Simulation summary

PBEsol predicts that Co4AgRu5 (P4/mmm) (+2% uniaxial strain along [100], other dimensions held) has a theoretical band gap Eg of 0.00 eV.

optB88-vdW gives Pb₂S₅Zn₃ (R3m, no. 160) a theoretical band gap Eg of 0.76 eV.

GLLB-SC predicts that ordered Mg₀.₂₅Cd₀.₇₅Te (I4̄2m, no. 121) has a theoretical band gap Eg of 2.06 eV.

AM05 gives Ti2NbVO8F2 (Cm) a theoretical band gap Eg of 2.38 eV.